Compound, Space group, Theory, Result, experiment
NaP2Pd4, Cmmm, GGA-PBEsol, volume 15.4 Å³/atom, -
K2NpO4, I4/mmm, GGA-PBE, largest atomic moment 0.91 μB; magnetisation 0.00 T; lead of parallel spins over the best other order -6 meV per magnetic atom, -
AlInO3, Pnma, GGA-PBE, density 6.22 g/cm³; energy above competing phases 63 meV/atom; cohesive energy 5.23 eV/atom, -
sodium fluoride, Cmcm, HSE, calculated band gap 8.16 eV, "NaF (NaCl structure, Fm-3m): band gap 11.6 eV"